| Formula | Space group | Case | Functional | Result |
|---|---|---|---|---|
| ilmenite-type MgSnO3 | R-3 | - | r2SCAN | electronic permittivity by r2SCAN 3.57 |
| BaAu3Ge | I4mm | (112) facet | RPBE | adsorption energy of H by RPBE -0.02 eV; adsorption energy of OH by RPBE -0.18 eV; adsorption energy of H less that of OH by RPBE 0.16 eV |
| double perovskite Sr2CaWO6 | P21/c | (10-1) facet | r2SCAN | surface energy 1.19 J/m² |
| BaAg2F4 | Pnma | - | HSE06 | calculated band gap 3.19 eV |